Calculated properties

formula  space group  system  functional  result
HfNbMn3Ge4  Fmm2  -  r²SCAN  density of states within about 0.2 eV of the Fermi level 0.418 states/eV per atom; spin polarisation near the Fermi level 34.26 %; largest spin moment on one atom 2.499 μB
rhombohedral C5 Si2 Ti2 W1  R3m, no. 160  at a pressure of 7.5 GPa  TM  density of states within about 0.2 eV of the Fermi level 0.322 states/eV per atom
cubic Co1 Ti1  Pm-3m, no. 221  uniaxially strained by -2.4% along [111]  WC  density of states within about 0.2 eV of the Fermi level 1.159 states/eV per atom; mean Fermi velocity 3.204 10⁵ m/s; spin polarisation near the Fermi level 8.37 %; energy relative to the unstrained cell -5.163 meV/atom; uniaxial stress, positive in tension -4.681 GPa
monoclinic Al1 Au1 La1  C2/m, no. 12  -  r2SCAN+rVV10  density of states within about 0.2 eV of the Fermi level 0.565 states/eV per atom
Rb2Sc2Bi2S  I4/mmm  -  LDA  density of states within about 0.2 eV of the Fermi level 0.271 states/eV per atom
orthorhombic As3 Cs1 Cu2 Mg2  Pmmm, no. 47  at a pressure of 1.5 GPa  AM05  density of states within about 0.2 eV of the Fermi level 0.467 states/eV per atom
AuCu2S2  I4/mmm  -  rev-vdW-DF2  density of states within about 0.2 eV of the Fermi level 0.202 states/eV per atom
orthorhombic Ga2 Ir1 La1  Cmcm, no. 63  -  r²SCAN  density of states within about 0.2 eV of the Fermi level 0.602 states/eV per atom